GFN1-xTB (tight binding) run on Ti2Pt3S5Se5 [P3m1], neutral sulfur-on-titanium antisite defect (STi) (next to 6 S), calculated in a cell of 45 atoms finished: density of states N(E) averaged over approximately EF ± 0.4 eV = 0.684 states/eV per atom
r2SCAN run on RaIrPtSe5O [P1] finished: density of states N(E) averaged over approximately EF ± 0.4 eV = 0.607 states/eV per atom
PBEsol run on HgS [Pmn21], (100) surface, 3.8 Å film finished: valence band maximum below the vacuum level = 5.20 eV [experimental value: HgS (phase not stated): ionisation energy 5.9 eV (photoelectric threshold)]
r2SCAN run on AuInBi [P3m1] (remark: doubtful) finished: density of states N(E) averaged over approximately EF ± 0.2 eV = 0.389 states/eV per atom
r2SCAN run on grattarolaite (Fe3PO7) [R3m], neutral O vacancy (3-fold site), 33-atom cell (remark: not the ground state) finished: net magnetic moment of the simulation cell (spin only) = 43 μ_B, maximum local spin moment = 4.135 μ_B
HSE06 run on MgY2F8 [C2/m], (001) surface plane, film 12.9 angstroms in thickness finished: surface formation energy = 0.65 J/m^2
r2SCAN run on NiCu4Al5 [P4/mmm], (101) surface plane, film 8.7 angstroms in thickness finished: WF = 4.43 eV
r2SCAN+SOC run on ZrTa3Ga2 [Fmm2], Hf substituting for Ta (next to 4 Ga, 8 Ta and 3 Zr), 1 in 18 finished: density of states N(E) averaged over approximately EF ± 0.4 eV = 0.456 states/eV per atom
MACE-MPA-0 (machine-learned potential) run on LuCuIn [P-62m] (remark: doubtful: the cell is unstable against strain in DFT) finished: isotropic shear modulus μ (Hill approximation) = 34.85 GPa, Young's modulus E in the Hill approximation = 91.35 GPa, c11 = 130.8 GPa, c12 = 40.85 GPa, c13 = 73.38 GPa, c33 = 89.08 GPa
r2SCAN+D4 run on CaCu2O4 [Pmna], mercury atom occupying a copper lattice site (HgCu), 1 of 8 replaced (remark: doubtful: it includes the strain energy of another functional's geometry) finished: substitutional energy = 2.07 eV
HSE06 run on BaOsTeO6 [P312] (remark: doubtful) finished: calculated largest gap near EF = 1.461 eV
HSE06+D3(BJ) run on ordered In0.375Ga0.625Se0.5S0.5 [P1], arsenic atom occupying a sulfur lattice site (AsS) (site 2 of 4), 1 of 8 replaced (remark: doubtful) finished: net magnetic moment of the simulation cell (spin only) = 0.500 μ_B, maximum local spin moment = 0.140 μ_B
AM05 run on MgCoCuO4 [Imma], neutral cobalt-site vacancy (VCo), calculated in a cell of 28 atoms (remark: doubtful: the moment doesn't fit the electron count, so bands are partly filled on this k-mesh) finished: net magnetic moment of the simulation cell (spin only) = 7.123 μ_B, maximum local spin moment = 0.831 μ_B
r2SCAN+SOC run on SrAuAs [P-6m2], (11-20) surface plane, film 8.9 angstroms in thickness finished: conduction band minimum below the vacuum level = 3.32 eV
r2SCAN run on BaAg2GaGe [P4/nmm], (100) surface plane, film 9.1 angstroms in thickness finished: surface formation energy = 0.81 J/m^2
PET-OMAD-S (machine-learned potential) run on Pd8AgZn2 [C2/m], (100) surface, 6.5 Å film finished: surface formation energy = 1.77 J/m^2